DFT results

[DFT-r2SCAN] tetragonal calcium gold copper silicide (CaAuCuSi2) in I-4m2, tetragonal: density of states N(E) averaged over approximately E_F ± 0.2 eV = 0.269 states/eV per atom, Drude plasma energy ħω_p averaged over directions = 5.593 eV, ω_p (basal plane) = 5.367 eV, c-axis Drude plasma frequency = 6.021 eV, mean ρ_0 × λ over crystal directions = 14.40 10⁻¹⁶ Ω m², resistivity–mean free path product in the basal plane = 15.66 10⁻¹⁶ Ω m²
[PBEsol+SOC] cubic strontium iron tantalum oxide (Sr2FeTaO6) in Fm-3m, cubic (remark: not the ground state): density of states N(E) averaged over approximately E_F ± 0.2 eV = 0.189 states/eV per atom, largest single-site spin moment (m_max) = 3.899 Bohr magnetons, max. abs. orbital moment on a single atom = 0.031 Bohr magnetons
[MGGAC] orthorhombic Se3 Sn6 Te1 in Amm2, orthorhombic: density of states N(E) averaged over approximately E_F ± 0.2 eV = 0.343 states/eV per atom
[DFT (LDA)] tetragonal In2 Pd1 Pt1 Ti2 Zn2 in P-4m2, tetragonal: density of states N(E) averaged over approximately E_F ± 0.2 eV = 0.533 states/eV per atom
[rSCAN] cubic Sc-Nb-Ru-Fe compound ScNbRuFe in F-43m, cubic: density of states N(E) averaged over approximately E_F ± 0.2 eV = 0.192 states/eV per atom, mean Fermi velocity ⟨v_F⟩ = 4.139 10⁵ m/s
[HISS] orthorhombic Ni-Cu-Al compound Ni2CuAl3 in Cmmm, orthorhombic, at 5 GPa: density of states N(E) averaged over approximately E_F ± 0.2 eV = 0.189 states/eV per atom
[optB88-vdW] trigonal copper zirconium selenide (CuZrSe2) in P-3m1, trigonal, cell parameters taken from LiZrSe2: density of states N(E) averaged over approximately E_F ± 0.2 eV = 0.463 states/eV per atom, mean Fermi velocity ⟨v_F⟩ = 4.525 10⁵ m/s
[optB88-vdW] tetragonal Sr-Al-La-In compound SrAlLaIn in P4mm, tetragonal: density of states N(E) averaged over approximately E_F ± 0.2 eV = 0.702 states/eV per atom
[r2SCAN+SOC] tetragonal Mn2B (dimanganese boride) in I4/mcm, tetragonal: density of states N(E) averaged over approximately E_F ± 0.2 eV = 0.780 states/eV per atom
[DFT-HSE06] B19 WIr in Pmma, orthorhombic, -0.75% equibiaxial strain in (010): density of states N(E) averaged over approximately E_F ± 0.2 eV = 0.472 states/eV per atom, mean Fermi velocity ⟨v_F⟩ = 6.575 10⁵ m/s, strain energy E_s = 4.151 meV per atom, mean in-plane normal stress in the tension-positive convention = -6.227 GPa
[DFT-r2SCAN] cubic manganese cobalt telluride (MnCoTe) in F-43m, cubic, uniaxial strain ε = -1.5% along [111]: density of states N(E) averaged over approximately E_F ± 0.2 eV = 0.418 states/eV per atom, mean Fermi velocity ⟨v_F⟩ = 4.728 10⁵ m/s, spin polarisation near the Fermi level = 97.37 %, largest single-site spin moment (m_max) = 3.831 Bohr magnetons, strain energy E_s = 1.667 meV per atom, applied uniaxial stress (σ > 0 for tension) = -2.198 GPa
[SCAN+rVV10] tetragonal Mg-Ir-Ga compound MgIr2Ga in P4/mmm, tetragonal, -1.5% equibiaxial strain in (100): density of states N(E) averaged over approximately E_F ± 0.2 eV = 0.262 states/eV per atom, mean Fermi velocity ⟨v_F⟩ = 9.229 10⁵ m/s, strain energy E_s = 8.899 meV per atom, mean in-plane normal stress in the tension-positive convention = -7.290 GPa